* bare Mo(110), triisobutylaluminium adsorbed, 1.54 nm² cell, gas at 10 Pa: transition-state theory on rev-vdW-DF2//r2SCAN+rVV10 (remark: this method missed its lab check on desorption) base-10 logarithm of the equilibrium fractional coverage of the intact adsorbate at 250 °C, without reactions 0.0
* gas-phase reaction PhEt → cyclo[C(CHCH3)CHCHCHCHCH] + H, PhEt: ethylbenzene: a collision-limit estimate on ωB97M-V//PBE0-D3(BJ) with Lindemann falloff (remark: not checked against measurements) common logarithm of an upper bound to k in s⁻¹ at 300 °C, N2 bath gas at 100 Pa -16.3
* polar Pca2₁ HfO2 with cation-site fractions of 3.12% Gd and 3.12% Ta, unstressed, a single quasi-random Hf30GdTaO64 supercell, uniform P reversal in which polar and spacer layers trade places: r2SCAN+rVV10 (remark: not checked against measurements) total energy change on polarization reversal with the dopant configuration frozen 0.2 meV per formula unit, P_sp (half the switching charge along c) 53.8 μC/cm2
* Al in Fm-3m, (111) cleavage through a layer of substitutional Pd on Al sites, Pd areal density 3.63 nm⁻², i.e. 1 per 4 in-plane primitive cells, uncharged cell, interlayer spacing 2.30 Å at the cut: r2SCAN+rVV10 on r2SCAN geometries (remark: not checked against measurements) Griffith work of fracture after relaxation (both fracture surfaces together) 2.17 J m-2
* a-SiO2 (4.1 OH/nm²), band of the bend of CH bonded to two C and Hf (mixed with the C-C stretch of CH bonded to two C and Hf; the 4th highest in wavenumber of 6 such; 2 modes per cell) at the reacting site after the step O-H* + O-Hf(C5H5)(NMe2)2* → (O)2Hf(C5H5)(NMe2)* + HNMe2 (earlier: HfCp(NMe2)3 binds at O-H and loses NMe2 as HNMe2), 1.5 nm² per periodic cell: DFT-PBEsol (remark: such values missed their lab check in r2SCAN+rVV10; one small patch, and a learned potential made the glass; the product may have lower forms) ω_harm (intensity-weighted mean) 1007 cm-1
* pristine (-111) facet of m-HfO2, C atom (in C4H12NSi; bonded to 3 H and Si; one of 2 alike) of reacted SiMe2(NMe2)2 (split into C4H12NSi (on Hf and O) and C2H6N (on Hf)), at a coverage of 0.76/nm²: PBEsol ΔSCF on r2SCAN+rVV10 geometries (remark: not checked against measurements; other products may be lower) C 1s core-level binding energy minus that of C bonded to 3 H and one Si in SiMe2(NMe2)2(g) 0.29 eV
* e + SnH3F → F + SnH3+ + 2e (dissociative ionization, gas phase): ωB97M-V//ωB97X-D3(BJ) (remark: not checked against measurements) thermochemical threshold at 0 K 12.57 eV
* gallium zinc oxide (amorphous, 1 Ga per 2 Zn), O atom (bonded to 2 Ga and 2 Zn; 3.47 Å from the defect) at an O vacancy (charge 0; the missing O was bonded to 1 Ga and 3 Zn; nearest metals Zn at 1.5 Å, Ga at 1.7 Å, Zn at 2.0 Å, Zn at 3.1 Å and Zn at 3.2 Å): HSE06 on r2SCAN geometries (remark: such values missed their lab check; a learned potential made the glass) C_Q(¹⁷O) 4.51 MHz
* monoclinic ZrO2 in P21/c, Ni hopping between interstitial positions, path: the lowest for long-range travel within one plane, charge 0: DFT-PBEsol (remark: not checked against measurements) lowest principal value of the elastic dipole difference, saddle point minus orientation-averaged ground state (positive = expansive) 0.2 eV, middle eigenvalue of ΔP = P_saddle − ⟨P_ground state⟩, with ⟨ ⟩ the average over orientations (positive for lattice expansion) 12.0 eV, highest principal value of the activation elastic dipole tensor (saddle point minus orientation-averaged ground state, positive for expansion) 13.2 eV
* a-SiCN:H with 21 at.% H (modeled as Si46N32C26H28), reaction Si-N + HF → Si-F + H-N of one molecule with one Si-N bond, one site picked for a low product, d(Si–N) = 1.79 Å, CN(attacked Si) = 1 H + 3 N, CN(leaving N) = 3 Si, ∠Si–N–Si = 89° and 120° to this bond: rev-vdW-DF2 on r2SCAN+rVV10 geometries (remark: not checked against measurements; the glass is a bond-switching model; this glass's gap and easiest reactions may be those of defects) initial-state energy (molecule next to the bond) referenced to the free gas and the bare glass -0.64 eV
* hydroxylated α-Al2O3(0001) with a bridging OH density of 15.3 nm⁻², band of the O-H stretch of hydrogen-bonded OH bonded to two Al (one mode per cell) at the reacting site after the step O-HfCl3* + H2O → O-HfCl2(OH)* + HCl (earlier: HfCl4 binds at O-H and loses Cl as HCl), 1.4 nm² per periodic cell: r2SCAN+rVV10 (remark: the product may have lower forms) average bond length for the stretching mode 0.967 angstrom, interatomic force constant along the bond axis, from the Cartesian Hessian 46.8 eV/Å², H···O H-bond distance 1.99 angstrom
* amorphous indium gallium zinc oxide with an atomic ratio of In:Ga:Zn = 1:3:6, Zn atom (neighbours O at 1.97, 2.04 and 2.12 Å; H at 1.58 Å; nearest metal Zn at 2.78 Å; 1.58 Å from the defect) at an O vacancy holding two H (charge 0; as two H on metals; the missing O was bonded to 1 Ga and 3 Zn; nearest metals Ga at 1.9 Å, Zn at 2.0 Å, Zn at 2.0 Å, Zn at 2.3 Å and Ga at 3.4 Å): LAK ΔSCF on r2SCAN geometries (remark: not checked against measurements; a learned potential made the glass) Zn 2p binding energy relative to the average for zinc in the defect-free film 0.88 eV
* Ru at a Σ = 13 (510)[001] symmetric tilt GB in face-centred cubic Cu, Cu-site substitution at the site of greatest compression, GB area per solute 0.98 nm²: DFT-r2SCAN (remark: this method missed its lab check) ΔE_seg (bulk Cu substitutional reference, negative = exothermic segregation) 0.59 eV
* amorphous indium gallium zinc oxide with an atomic ratio of In:Ga:Zn = 1:2:1, O atom (bonded to 1 In and 2 Ga at 1.84 to 2.24 Å), quenched, defect-free, sample ID 3: r2SCAN with semicore states (remark: such values missed their lab check; a learned potential made the glass) C_Q(¹⁷O) 5.54 MHz
* bare W(110) slab, reaction HfI4 → HfI3* + I* at a full inhibitor layer of trimethoxy(propyl)silane (bound by Si(nPr)(OMe)3 → SiC5H13O2* + CH2O* + ½ H2; 2.0 per nm²), less one molecule per cell,, supercell area 1.48 nm², p_gas = 10 Pa: transition-state theory on r2SCAN+rVV10 (remark: not checked against measurements; the reference layer relaxed to a lower form; with estimated vibrations) Arrhenius activation energy referenced to the adsorbed state at 250 °C 0.39 eV, log10(ν / s⁻¹) of the reaction out of the adsorbed state at 250 °C 13.1, log10 of the rate constant from the adsorbed state in s⁻¹ at 250 °C 9.3, log10 of the reverse rate constant in s⁻¹ at 250 °C 12.2, log10 of the gross forward rate per site in s⁻¹ at 250 °C, not corrected for the reverse reaction 3.9
* formation of PtH2(CH2CHCH2)2 from Pt(CH2CHCH2)2 and H2 by gas-phase oxidative addition: ωB97X-D3(BJ) reaction entropy ΔS_r (298 K, 1 bar) -118.5 J/(mol K), ZPE contribution to the enthalpy of reaction 21.2 kJ/mol
* amorphous InGaZnO4 (a-InGaZnO4), Ga atom (bonded to 5 O; to 4 O without the defect; 3.13 Å from the defect) at interstitial H (charge +1; as a hydroxyl; nearest metals Ga at 2.4 Å, Ga at 2.5 Å, Zn at 2.7 Å, Ga at 3.0 Å and Ga at 3.1 Å): DFT-r2SCAN (remark: not checked against measurements; a learned potential made the glass; without the cell's charged background, about 0.2 eV higher per unit of positive charge; with the core hole its sign may differ) initial-state Ga 1s binding energy relative to the average for gallium in the defect-free film 0.06 eV, defect-induced initial-state shift in the Ga 1s binding energy of the same atom -0.08 eV
* homogeneous gas-phase silylation step BCl3 + SiH4 → BCl2SiH3 + HCl: transition-state theory with Eckart tunneling on ωB97M-V//ωB97X-D3(BJ) (remark: not checked against measurements) log10(k_∞/cm³ molecule⁻¹ s⁻¹) at 100 °C -39.0, log10(k_∞/cm³ molecule⁻¹ s⁻¹) at 200 °C -33.4, log10(k_∞/cm³ molecule⁻¹ s⁻¹) at 300 °C -29.6, log10(k_∞/cm³ molecule⁻¹ s⁻¹) at 400 °C -27.0
* monoclinic (P21/c) Hf0.75Zr0.25O2 with uncompensated vacancies on 4.69% of the O sites, stress-free, one quasi-random Hf24Zr8O61 cell: r2SCAN+rVV10 average transverse effective charge Z*_T of Hf 5.23 e, average transverse effective charge Z*_T of Zr 4.51 e, average transverse effective charge Z*_T of O -2.65 e
* ClF3 on β-Si3N4(0001) with surface coverages of 6.0 NH2/nm² and 6.0 NH/nm², coverage 0.67 per nm², reacted: split into F2Cl (unbound) and F (on N), 1 Cl-F bond opened: RPBE-D3//r2SCAN+rVV10 (remark: not checked against measurements; other products may be lower) reactive adsorption energy relative to the gas-phase molecule (negative = exothermic) -1.95 eV
* Al(CH3CH(CH2)CH3)3F adsorbed on the Al-terminated Al3Ti(110) surface: optB88-vdW//rev-vdW-DF2 (remark: the same calculation in rev-vdW-DF2 missed its lab check) formation energy ΔE_f with respect to solid aluminum and gaseous CH4, HF and H2 4.10 eV
* polar orthorhombic (Pca21) ZrO2 with La on 12.5% of the cation sites and F on 6.25% of the anion sites, stress-free, one quasi-random Zr28La4O60F4 cell, single domain, axis 1 the long one and 3 along the polarization as counted from fluorite: DFT-r2SCAN (remark: not checked against measurements) elastic stiffness coefficient c11 (Voigt notation) 282 GPa, elastic stiffness coefficient c22 (Voigt notation) 333 GPa, elastic stiffness coefficient c33 (Voigt notation) 346 GPa, elastic stiffness coefficient c23 (Voigt notation) 128 GPa, elastic stiffness coefficient c13 (Voigt notation) 97 GPa, elastic stiffness coefficient c12 (Voigt notation) 113 GPa
* Si(NH2)2 + H⁻ channel of DEA to gaseous SiH(NH2)2: ωB97M-V//ωB97X-D3(BJ) (remark: not checked against measurements) thermochemical threshold at 0 K 0.80 eV
* third transition state in the aqueous cleavage of the Ge-H bond of Ge(GeH3)2F-H (a cluster model of germanium) by OH⁻, 3 further explicit waters, etchant at 1 mol/L, associative path; at this point: H transfer: B3LYP-D4/C-PCM length of the Ge–H bond to the leaving group 3.427 angstrom, magnitude of the imaginary wavenumber 1044 cm-1